GaZr₂Te in Cmcm, no. 63
functional: r2SCAN+rVV10
d_interlayer (bulk): 12.14 Å
closest interlayer contact distance: 3.92 Å

NbTe5 in Cmcm
functional: r2SCAN+rVV10
d_interlayer (bulk): 7.26 Å
closest interlayer contact distance: 4.15 Å

SiS2 in P21/c
functional: r2SCAN+rVV10
d_interlayer (bulk): 5.75 Å
closest interlayer contact distance: 3.46 Å

IrNb₂S₆ in C2/m, no. 12
functional: r2SCAN+rVV10
d_interlayer (bulk): 5.92 Å
closest interlayer contact distance: 3.34 Å

tin ditelluride in R3̄m, no. 166
functional: r2SCAN+rVV10
d_interlayer (bulk): 6.26 Å
closest interlayer contact distance: 3.55 Å

C₂₀H₁₆Cl₂N₂O₄Zn₂ in P1̄, no. 2
functional: r2SCAN+rVV10
d_interlayer (bulk): 3.19 Å
closest interlayer contact distance: 2.38 Å

CoBaGe in Cmme, no. 67
functional: r2SCAN+rVV10
d_interlayer (bulk): 9.85 Å
closest interlayer contact distance: 5.10 Å

PtVSe5 in Cmcm
functional: r2SCAN+rVV10
d_interlayer (bulk): 6.18 Å
closest interlayer contact distance: 3.69 Å